Formula	Case	Method	Remark	E_seg at the most stable site (reference: most stable site in bulk Rh, negative = bound) [eV]
Si at the Σ7 (321)[-111] symmetric tilt grain boundary in fcc Rh	1.23 solute atoms per nm²	RPBE	the same calculation in r2SCAN missed its lab check	-0.85